At the DFT-HSE06 level, rhombohedral GeSbTe₃ (R3m, no. 160) (uniaxial strain ∥ [11̄00]: -2.4%, transverse dimensions constant) shows a D(E) averaged from about 0.2 eV below to about 0.2 eV above E_F of 0.451 states/eV per atom.

At the HISS level, tetragonal V₈Pd (I4/mmm, no. 139) (1.5 GPa) shows a D(E) averaged from about 0.2 eV below to about 0.2 eV above E_F of 0.687 states/eV per atom.

At the DFT-PBEsol level, tetragonal Ti₆Si₂C (P4/mmm, no. 123) shows a D(E) averaged from about 0.2 eV below to about 0.2 eV above E_F of 1.088 states/eV per atom, a Voigt–Reuss–Hill shear modulus of 70.54 GPa, a modulus of elasticity (Hill average) of 183.5 GPa, an elastic tensor component C11 of 258.9 GPa, an elastic tensor component C12 of 112.5 GPa and an elastic tensor component C13 of 112.5 GPa.

According to DFT-HSE06, trigonal TiV₃Mo₂C₃ (P3m1, no. 156) has a D(E) averaged from about 0.2 eV below to about 0.2 eV above E_F of 0.404 states/eV per atom.

According to DFT (LDA), orthorhombic Nb₃Al₅ (Cmmm, no. 65) has a D(E) averaged from about 0.2 eV below to about 0.2 eV above E_F of 0.494 states/eV per atom.

At the DFT-HSE06 level, tetragonal Mo₅Ru (P4/mmm, no. 123) (lattice fixed to that of Ta₅Ru) shows a D(E) averaged from about 0.2 eV below to about 0.2 eV above E_F of 0.749 states/eV per atom.

According to r2SCAN+D3(BJ), tetragonal AgCu₂AsTe₄ (I4̄2m, no. 121) (-1.6% equibiaxial strain in (001)) has a D(E) averaged from about 0.2 eV below to about 0.2 eV above E_F of 0.206 states/eV per atom, a ΔE vs. the undeformed cell of 2.667 meV atom⁻¹ and an avg. in-plane stress (+ = tension) of -0.940 GPa.

At the TPSS level, cubic Be₅Co (F4̄3m, no. 216) shows a D(E) averaged from about 0.2 eV below to about 0.2 eV above E_F of 0.460 states/eV per atom.